Computed values

## monoclinic Ag₂Au [No. 12]
r²SCAN results
electron occupation of the 4d subshell per silver atom: 9.9
occupied Ag 4d band centre relative to EF: -4.68 eV
electron occupation of the 5d subshell per gold atom: 9.8
occupied Au 5d band centre relative to EF: -4.29 eV